When a C atom (bonded to 2 C and O) of intact adsorbed hexafluoroacetylacetone (enol) on amine-functionalized monoclinic HfO2(001) bearing 3.8 bridging NH2 and 3.8 bridging OH groups per square nanometer (coverage 0.95 per nm²) is calculated with r2SCAN ΔSCF on r2SCAN+rVV10 geometries (remark: its lab check passed, but had no case like this; the surface is metastable, as it has a lower form; at best metastable, as a reacted form is lower; a bond of the surface opens), the core-level C 1s binding energy (from the vacuum level of the adsorbate-free surface, calibrated to one measured line) is 291.21 eV.